Computed values

Within rev-vdW-DF2, magnesium oxide is found to have a highest zone-centre vibration of the computed cell of 581.1 cm⁻¹.